According to r2SCAN+rVV10, 2H-WS2 (space group P63/mmc) with Fe replacing 4.17% of the W atoms (7.7×10²⁰ cm⁻³) (bulk layered crystal, periodic array of neutral dopants, at the undoped r2SCAN+rVV10 lattice, third-lowest competing form, site symmetry -6m2) (remark: not checked against measurements) has an energy relative to the preferred form with site symmetry -6m2 of 0.270 eV, a mean nearest-neighbour distance of iron of 2.309 Å, a Fe offset from the regular lattice position of 0.00 Å and a net magnetic moment per dopant of 2 Bohr magnetons.